Simulation summary

Cs4OBrI (I4mm)
functional: MACE-MPA-0 (machine-learned potential)
remark: without LO-TO splitting
maximum zone-center phonon frequency (no LO-TO splitting): 196 cm-1

Au3VY2 (R-3m)
functional: HSE12s
calculated energy gap: 0.0 eV

SnWTa2Se8 (P3m1)
functional: HSE06 hybrid DFT
remark: doubtful: it includes the strain energy of another functional's geometry
enthalpy of formation: -0.6 eV atom⁻¹

Sc2HfPt2 (P-3m1)
functional: PET-MAD-S 1.6 (machine-learned potential)
remark: without LO-TO splitting
maximum zone-center phonon frequency (no LO-TO splitting): 246 cm-1

Sn2Li2AgCsS4 (Cm), keeping the CsKLi2Sn2S4 lattice
functional: DFT (PBEsol)
avg. NN distance rNN: 2.536 Å
average nearest-neighbor distance at the 14-coordinate Ag site: 3.373 Å

CuYBaS3 (Cmcm), applied [001]–[010] shear of +3.38%
functional: DFT (PBEsol)
remark: doubtful
static relative permittivity: 15

OsNaCsO4 (I-4)
functional: SCAN+rVV10
calculated energy gap: 1.4 eV

AgAuIn2 (Fm-3m), keeping the Mg2AuAg lattice
functional: LDA+SOC
electronic density of states near the Fermi level (within about 0.2 eV): 0.435 states/eV per atom